- LuGaO3 (space group R-3c): PBEsol formation energy from the elements -2.7 eV/atom
- tetragonal magnesium orthogermanate (space group I41/amd), Mo at the Ge position, 1 in 4: HSE06 unit cell dimension a 5.877 Å, c 8.322 Å, mean distance between the dopant and its 4 nearest neighbours 1.915 Å, relative change in volume per atom 2.675 %
- monoclinic Ga3PtSr (space group C2/c), Li at the Ga position (5-fold site), 1 in 18: HSE06 N(E) within ~0.4 eV of EF 0.290 states/eV per atom
- tetragonal AgScLa2 (space group P4mm), (110) facet, 20.1 Å film: PET-OMAD-S (machine-learned potential) specific surface energy 0.7 J m-2
- orthorhombic ordered Cd0.25Zn0.75Te (space group Pmm2), neutral vacancy on the Te sublattice (next to 2 Cd and 2 Zn), 32-atom cell, from the pure elements: PBEsol formation energy E_f 2.3 eV
- tetragonal Ru2Ge3 (space group P-4c2), Mo at the Ge position (5-fold site), 8.33% Mo: WC (remark: doubtful: the moment doesn't fit the electron count, so bands are partly filled on this k-mesh) total spin magnetic moment of the cell 1.895 μB, largest local spin magnetic moment μ_spin 0.888 μB
- orthorhombic potassium aurate (space group Cmcm), neutral vacancy on the K sublattice, 48-atom cell: r2SCAN total spin magnetic moment of the cell 1 μB, largest local spin magnetic moment μ_spin 0.043 μB
- triclinic Nb2V3Ta9 (space group P1): HSE06 calculated bandgap energy 0.0 eV
- tetragonal VHfGe (space group P4/nmm), (001) facet, 7.2 Å film: r2SCAN+SOC work function 3.2 eV
- tetragonal ZnHf2 (space group I4/mmm), (100) facet, 11.2 Å film: LDA calculated bandgap energy 0.0 eV
- cinnabar-type cadmium telluride, Se at the Te position, 1 in 12: PBEsol substitution energy -0.3 eV
- rhombohedral Sn4AuPd2 (space group R-3m), (10-11) facet, 3.7 Å film: PBEsol N(E) within ~0.2 eV of EF 0.704 states/eV per atom
- Sc3Pd2Zn7 (space group C2/m), neutral Sc vacancy (15-fold site), 36-atom cell: SOGGA N(E) within ~0.4 eV of EF 0.663 states/eV per atom
- orthorhombic Sc3CAs (space group Cmcm), (100) facet, 3.5 Å film: SOGGA work function 2.9 eV
- RaF2 (space group Fm-3m), (110) surface, 9.0 Å film: HISS valence band maximum below the vacuum level 8.4 eV
- β-PbLi (space group Pm-3m), In at the Pb position, 1 in 16: HSE06 N(E) within ~0.4 eV of EF 0.313 states/eV per atom
- monoclinic InCs2Br3Cl2 (space group Cm): SG4 (remark: doubtful) reciprocal of the direction-averaged inverse hole effective mass 1.772 m0
- triclinic Zn3Cd3S4Se2 (space group P1), neutral Se antisite on the S site (site 1 of 2), 36-atom cell: HSE06 calculated width of the largest electronic gap close to EF 2.239 eV, calculated energy separation between the highest filled and lowest empty states 2.239 eV
- Mg3Se2Te (space group Cc), Sb substituting for Se (site 1 of 2), 1 in 16: PBEsol total spin magnetic moment of the cell 1 μB, largest local spin magnetic moment μ_spin 0.300 μB
- monoclinic Zn3Cd2S2Te3 (space group Cm), In at the Cd position (next to 4 Te), 1 in 6: PBEsol (remark: doubtful) substitution energy 0.8 eV
- cubic InAgFr2Cl6 (space group Fm-3m), Mg at the In position, 1 in 4: r2SCAN+rVV10 (remark: doubtful) total spin magnetic moment of the cell 0.957 μB
- Zn4SSe3 (space group P-43m), Cl substituting for S, 1 in 4: r2SCAN substitution energy 1.7 eV
- NiCu6Zn (space group P4/mmm): MACE-MPA-0 (machine-learned potential) volume 12 Å³/atom
- triclinic GaIn5Sb6 (space group P1), Sn at the In position (site 2 of 3), 1 in 15: optB88-vdW (remark: doubtful: it includes the strain energy of another functional's geometry) substitution energy 0.5 eV
- monoclinic Pt3S3TeSe2 (space group Cm): r2SCAN+SOC calculated bandgap energy 0.0 eV
- AsSeCl (space group P63mc): HSE06+D3(BJ) (remark: doubtful: it includes the strain energy of another functional's geometry) formation energy from the elements -0.4 eV/atom
- In5AlN2As4 (space group P3m1): r2SCAN+rVV10 N(E) within ~0.4 eV of EF 0.077 states/eV per atom
- K2H4CdCr2O10 (space group P-1): PET-MAD-S 1.6 (machine-learned potential) arithmetic mean of the Voigt and Reuss shear moduli 16.45 GPa, aggregate Young's modulus Y (VRH) 43.05 GPa, Poisson's ratio from the Hill-averaged bulk and shear moduli 0.308
- tetragonal Al5NiHf (space group P4/mmm), neutral H at an interstitial site, 28-atom cell: PBEsol N(E) within ~0.4 eV of EF 0.341 states/eV per atom
- hexagonal Ir3Ru3V2 (space group P-6m2), Au at the Ir position, 1 in 9: r2SCAN+SOC N(E) within ~0.4 eV of EF 0.941 states/eV per atom
- A15 PtV3, Sb at the Pt position, 1 in 8: PET-MAD-S 1.6 (machine-learned potential) substitution energy 1.1 eV
- tetragonal MoTa4 (space group I4/m), (100) facet, 14.6 Å film: HSE06 calculated bandgap energy 0.0 eV